Calculated properties

We ran DFT (r2SCAN) on the (110) surface of MoRu2 (C2/m) (5.2 Å film) and found that its average nearest-neighbour interatomic distance is 2.456 Å, its film thickness (nucleus to nucleus) is 4.095 Å and its shortest interatomic distance d_min is 2.379 Å.
When the (100) facet of V₅TaC₄ (C2/m) (6.1 Å film) is calculated with DFT (r2SCAN), the average nearest-neighbour interatomic distance is 2.009 Å, the film thickness (nucleus to nucleus) is 4.551 Å and the shortest interatomic distance d_min is 1.975 Å.
When the (010) facet of Ga₃In₂PAs₄ (Imm2) (10.2 Å film) is calculated with hybrid DFT (HSE06), the average nearest-neighbour interatomic distance is 2.464 Å, the film thickness (nucleus to nucleus) is 8.868 Å and the shortest interatomic distance d_min is 2.429 Å.
We ran DFT (r2SCAN) on the (11-20) surface of Sc2SeS (R3m) (10.9 Å film) and found that its average nearest-neighbour interatomic distance is 2.548 Å, its film thickness (nucleus to nucleus) is 9.572 Å and its shortest interatomic distance d_min is 2.431 Å.
When the (010) surface of In3AlN3P (Cm) (10.7 Å film) is calculated with DFT (r2SCAN), the average nearest-neighbour interatomic distance is 1.980 Å, the film thickness (nucleus to nucleus) is 10.36 Å and the shortest interatomic distance d_min is 1.652 Å.
We ran DFT-PBEsol on a (100) film of Sc₂Te (about 8 Å thick, with Al for the outermost Sc) and found that its average nearest-neighbour interatomic distance is 2.873 Å, its vertical distance between the top and bottom atoms is 5.354 Å and its distance from a substituted site to the nearest host atom in the film is 2.753 Å.
When the (100) surface of W2Mo8Cr (C2/m) (22.9 Å film) is calculated with DFT (r2SCAN), the average nearest-neighbour interatomic distance is 2.657 Å, the film thickness (nucleus to nucleus) is 21.95 Å and the shortest interatomic distance d_min is 2.570 Å.
When the (11-20) surface of CdSnS2 (P63mc) (9.9 Å film) is calculated with hybrid DFT (HSE06), the average nearest-neighbour interatomic distance is 2.521 Å, the film thickness (nucleus to nucleus) is 8.577 Å and the shortest interatomic distance d_min is 2.469 Å.
We ran DFT (r2SCAN) on the (010) surface of CsC (Pnma) (7.4 Å film) and found that its average nearest-neighbour interatomic distance is 2.191 Å, its film thickness (nucleus to nucleus) is 6.159 Å and its shortest interatomic distance d_min is 1.260 Å.
We ran DFT (r2SCAN) on the (010) facet of Al₆NbTi (C2/m) (3.8 Å film) and found that its average nearest-neighbour interatomic distance is 2.646 Å, its film thickness (nucleus to nucleus) is 2.135 Å and its shortest interatomic distance d_min is 2.592 Å.
We ran DFT (r2SCAN) on the (001) facet of La₂Mg (Cmcm) (14.3 Å film) and found that its average nearest-neighbour interatomic distance is 3.417 Å and its shortest interatomic distance d_min is 3.369 Å.
We ran DFT (r2SCAN) on the (100) facet of FeLaSi₂ (Cmcm) (8.2 Å film) and found that its average nearest-neighbour interatomic distance is 2.496 Å, its film thickness (nucleus to nucleus) is 6.941 Å and its shortest interatomic distance d_min is 2.274 Å.
When the (11-20) surface of MoAs (P-6m2) (8.3 Å film) is calculated with DFT (r2SCAN), the average nearest-neighbour interatomic distance is 2.538 Å, the film thickness (nucleus to nucleus) is 7.439 Å and the shortest interatomic distance d_min is 2.509 Å.
We ran DFT-PBEsol on the (001) facet of Er₂Mg (I4/mmm) (6.6 Å film) and found that its average nearest-neighbour interatomic distance is 3.266 Å, its film thickness (nucleus to nucleus) is 4.047 Å and its shortest interatomic distance d_min is 3.266 Å.
We ran DFT (r2SCAN) on the (010) facet of AlCo₂Zr₂ (Immm) (13.0 Å film) and found that its average nearest-neighbour interatomic distance is 2.437 Å, its film thickness (nucleus to nucleus) is 12.16 Å and its shortest interatomic distance d_min is 2.163 Å.
When a (110) film of In₂Pd₃Sb (about 12 Å thick (on the ordered crystal's own axes), with Tl for the outermost In) is calculated with DFT-PBEsol, the average nearest-neighbour interatomic distance is 2.665 Å, the vertical distance between the top and bottom atoms is 10.23 Å and the distance from a substituted site to the nearest host atom in the film is 2.750 Å.
When the (110) facet of In₃Ir (Pnma) (11.1 Å film) is calculated with DFT (r2SCAN), the average nearest-neighbour interatomic distance is 2.725 Å, the film thickness (nucleus to nucleus) is 9.805 Å and the shortest interatomic distance d_min is 2.622 Å.
When the (110) facet of Ba₂NaO₆I (Fm-3m) (8.8 Å film) is calculated with hybrid DFT (HSE06), the average nearest-neighbour interatomic distance is 2.085 Å, the film thickness (nucleus to nucleus) is 8.280 Å and the shortest interatomic distance d_min is 1.829 Å.
We ran DFT-PBEsol on a (100) film of Co₅Ta₄ (about 12 Å thick ({110} on the underlying cubic axes), with Rh for the outermost Co) and found that its average nearest-neighbour interatomic distance is 2.502 Å, its vertical distance between the top and bottom atoms is 11.21 Å and its distance from a substituted site to the nearest host atom in the film is 2.529 Å.
We ran DFT (r2SCAN) on the (100) facet of RuMoV (P4/nmm) (6.0 Å film) and found that its average nearest-neighbour interatomic distance is 2.412 Å, its film thickness (nucleus to nucleus) is 4.353 Å and its shortest interatomic distance d_min is 2.295 Å.
When the (110) facet of NiLaCa₂ (P4mm) (7.5 Å film) is calculated with DFT (r2SCAN), the average nearest-neighbour interatomic distance is 3.089 Å, the film thickness (nucleus to nucleus) is 5.553 Å and the shortest interatomic distance d_min is 2.684 Å.
When the (0001) facet of hexagonal tripotassium bismuthide (P6₃/mmc) (21.7 Å film) is calculated with hybrid DFT (HSE06), the average nearest-neighbour interatomic distance is 3.615 Å, the film thickness (nucleus to nucleus) is 20.07 Å and the shortest interatomic distance d_min is 3.573 Å.
When the (110) facet of AlGaNAs (P222₁) (10.7 Å film) is calculated with DFT (r2SCAN), the average nearest-neighbour interatomic distance is 2.037 Å, the film thickness (nucleus to nucleus) is 9.914 Å and the shortest interatomic distance d_min is 1.830 Å.
We ran DFT-PBEsol on the (100) surface of ZrSbSe (Immm) (3.8 Å film) and found that its average nearest-neighbour interatomic distance is 2.608 Å, its film thickness (nucleus to nucleus) is 2.942 Å and its shortest interatomic distance d_min is 2.513 Å.